Formula	System	Theory	Remark	Result
bare hexagonal La₂O₃(0001) surface	surface O atom (bonded to 4 La; 1.0 Å below the adsorbate-free surface's top heavy atom) beside the adsorbed product of the step Hf(NMe2)4 → Hf(NMe2)3* + NMe2*, coverage = 0.83/nm2	r²SCAN ΔSCF on r²SCAN+rVV10 geometries	its lab check passed, but had no case like this; the substrate's O line converged slowly; the product may have lower forms	ΔBE_initial(O 1s) vs. substrate peak -0.27 eV
clean α-Al₂O₃(0001) slab	O atom (bonded to C, and to Al of the surface) of intact adsorbed EtCOOH, coverage = 0.73/nm2	r²SCAN ΔSCF on r²SCAN+rVV10 geometries	not checked against measurements; at best metastable, as a reacted form is lower	initial-state part of the O 1s shift (relative to O bonded to C in gaseous EtCOOH) 2.40 eV
SiO₂(101) (α-cristobalite, single SiOH: 4.9 nm⁻²)	O atom (in C3H9O3Si; bonded to O and C; accepting an H bond from O) of the adsorbed product of the step O-SiMe3* + O3 → O-SiMe2(OOOMe)* (earlier: SiMe3(NMe2) binds at O-H and loses NMe2 as HNMe2), coverage = 0.61/nm2	r²SCAN ΔSCF on r²SCAN+rVV10 geometries	not checked against measurements; the product may have lower forms	initial-state contribution to the O 1s core-level shift relative to O bonded to O in gas-phase O₃ -0.01 eV
bare a-InGaZnO₄	O atom (bonded to H and O, and to Zn of the surface; donating an H bond to O) of intact adsorbed H2O2, coverage = 0.86/nm2	r²SCAN ΔSCF on r²SCAN+rVV10 geometries	its lab check passed, but had no case like this; one small patch, and a learned potential made the glass; at best metastable, as a reacted form is lower	ΔBE_initial(O 1s) vs. substrate peak 2.22 eV
H:Si₀.₅Ge₀.₅(100)-(2×1) with both atoms of every dimer singly H-terminated	O atom (in O2; bonded to O, and to Si of the surface; one of 2 alike) of reacted O2 (inserted into a surface Si-Si bond), coverage = 0.82/nm2	r²SCAN ΔSCF on r²SCAN+rVV10 geometries	not checked against measurements; one random arrangement of the alloy; other products may be lower	initial-state O 1s chemical shift referenced to O bonded to 2 H atoms in the free H₂O molecule 1.50 eV
nitrided SiO2 on Si(110)	O atom (bonded to 2 Si at 1.61 to 1.64 Å with an angle of 161°; 3.1 Å from the defect's centre; 0.7 Å into the amorphous SiO2 from the interface) at a Si dangling bond (backed by three Si, a centre of the Pb family) (charge 0; spin moment 1 μB; 0.8 Å into the Si from the interface) in a stack	PBEsol ΔSCF on HSE06 geometries	atoms' shifts narrowly missed their lab check; one small model of the interface	O 1s initial-state shift referenced to the same atom without the defect 0.00 eV; final-state contribution to the O 1s core-level shift relative to the same atom without the defect -0.02 eV
Si(100)-(2×1):H with H–Si–Si–H dimers	O atom (in ClMoO2; bonded to Mo; one of 2 alike) of the adsorbed product of the step Si-H* + MoO2Cl2 → Si-MoO2Cl* + HCl, coverage = 0.85/nm2	r²SCAN ΔSCF on r²SCAN+rVV10 geometries	not checked against measurements; the product may have lower forms	initial-state contribution to the O 1s core-level shift relative to O bonded to Mo in gas-phase MoO₂Cl₂ -0.81 eV
SiO₂ on 4H-SiC(0001) and (000-1)	O atom (bonded to 2 Si at 1.62 to 1.63 Å with an angle of 147°; 3.2 Å from the defect's centre; 3.8 Å into the amorphous SiO2 from the interface at the Si face (0001) of 4H-SiC) at a Si dangling bond (backed by three O) (charge 0; spin moment 1 μB; 4.6 Å into the amorphous SiO2 from the interface at the Si face (0001) of 4H-SiC) in a stack	PBEsol ΔSCF on HSE06 geometries	atoms' shifts narrowly missed their lab check; one small model of the interface	oxygen 1s chemical shift excluding final-state screening, referred to the average photoemission line inside the amorphous SiO₂ film without the defect -0.03 eV; final-state contribution to the O 1s core-level shift relative to the mean line inside defect-free amorphous SiO₂ -0.14 eV